{"compound": "polar o-ZrO2 with 3.12% of the cations replaced by Be and 1.56% of the O sites left vacant as compensation", "system": "(001) film under 0% biaxial strain, one quasirandom Zr31BeO63 supercell, lowest of the unconstrained polarization-reversal paths found, 32 f.u. reversed", "method": "r2SCAN+rVV10", "volume per cation site at the transition state [Å^3]": 34.05, "calculated band gap Eg (at the transition state) [eV]": 4.42}
{"compound": "polar o-HfO2 with 6.25% of the cations replaced by Gd and 1.56% of the O sites left vacant as compensation", "system": "(111) epitaxial film, biaxial strain of +1%, alloy modelled by one Hf30Gd2O63 SQS, spatially uniform switching by oxygen transit through the metal planes, via Pbcm", "method": "r2SCAN+rVV10", "remark": "4f levels left out", "volume per cation site at the transition state [Å^3]": 33.41, "calculated band gap Eg (at the transition state) [eV]": 3.89}
{"compound": "O-deficient antipolar orthorhombic (Pbca) ZrO2 with 3.12% of the O sites vacant, uncompensated", "system": "constrained to polar-phase (001) (ε_biaxial = +2%), own most stable orientation, Zr32O62 per cell", "method": "r2SCAN+rVV10", "cell volume per cation [Å^3]": 34.30, "σ∥ (mean in-plane stress, tensile positive) [GPa]": 7.6}
{"compound": "Ga/Lu co-doped zinc-blende AlN (8.33% Ga and 8.33% Lu, as fractions of cation sites)", "system": "zero stress, one Al40Ga4Lu4N48 special quasirandom structure (SQS)", "method": "r2SCAN+rVV10", "cell volume per cation [Å^3]": 21.83}
{"compound": "zinc blende ZnO with Li on 25% of the cation sites and Al on 25% of the cation sites", "system": "stress-free, one quasi-random Zn24Li12Al12O48 cell", "method": "r2SCAN+rVV10", "cell volume per cation [Å^3]": 21.74}
{"compound": "polar Pca2₁ phase of HfO2 with 6.25 cat.% Ba and 6.25 cat.% Mo", "system": "unstressed, one Hf28Ba2Mo2O64 SQS, +P to −P along the lowest unconstrained path located, 32 f.u. switched", "method": "r2SCAN+rVV10", "remark": "the saddle is unconfirmed", "volume per cation site at the transition state [Å^3]": 34.52, "calculated band gap Eg (at the transition state) [eV]": 2.21}
{"compound": "polar Pca2₁ phase of HfO2 with 6.25 cat.% La and 6.25 cat.% P", "system": "unstressed, one Hf28La2P2O64 SQS, +P to −P along the lowest unconstrained path located, 32 f.u. switched", "method": "r2SCAN+rVV10", "remark": "the polar phase is strongly distorted", "volume per cation site at the transition state [Å^3]": 34.15, "calculated band gap Eg (at the transition state) [eV]": 4.50}
{"compound": "polar Pca2₁ phase of ZrO2 with 12.5 cat.% La and 6.25 cat.% W", "system": "fully relaxed, one Zr26La4W2O64 SQS, uniform shift-across (SA) switching path through Pbcm, O passing through the cation planes", "method": "r2SCAN+rVV10", "volume per cation site at the transition state [Å^3]": 34.60, "calculated band gap Eg (at the transition state) [eV]": 2.53}
{"compound": "polar orthorhombic (Pca21) ZrO2", "system": "(011) film at -3% biaxial strain, uniform polarization reversal through the tetragonal structure", "method": "r2SCAN+rVV10", "volume per cation site at the transition state [Å^3]": 33.02, "calculated band gap Eg (at the transition state) [eV]": 4.50}
{"compound": "Ga-Lu co-doped wurtzite AlN with 12.5% Ga and 12.5% Lu on the cation sites", "system": "no applied stress, one quasirandom Al36Ga6Lu6N48 supercell, single-domain homogeneous reversal by way of the h-BN-type structure", "method": "r2SCAN+rVV10", "volume per cation site at the transition state [Å^3]": 21.14, "c/a (TS)": 1.273, "calculated band gap Eg (at the transition state) [eV]": 2.96}
{"compound": "Sr/Sn co-doped zinc-blende GaN (4.17% Sr and 4.17% Sn, as fractions of cation sites)", "system": "zero stress, one Ga44Sr2Sn2N48 special quasirandom structure (SQS)", "method": "r2SCAN+rVV10", "cell volume per cation [Å^3]": 23.55}
{"compound": "polar o-Hf0.5Zr0.5O2 with 6.25% of the cations replaced by Mg and 3.12% of the O sites left vacant as compensation", "system": "(001) epitaxial film, biaxial strain of +2%, alloy modelled by one Hf15Zr15Mg2O62 SQS, spatially uniform switching by oxygen transit through the metal planes, via Pbcm", "method": "r2SCAN+rVV10", "volume per cation site at the transition state [Å^3]": 33.62, "calculated band gap Eg (at the transition state) [eV]": 3.59}